Computed values

Formula & Case & Theory & Remark & e²qQ/h of ²⁷Al [MHz] \\
\hline
w-aluminium nitride & complex formed by a Zr dopant on an Al site and a B dopant on an Al site, charge 0, spin 1/2, about C1 symmetry, nucleus: Al with 4 N at 1.89 to 1.91 Å, 5.31 Å from the atom with the most spin & r²SCAN on HSE06 geometries & the sign means little, as η is near 1 & -1.26 \\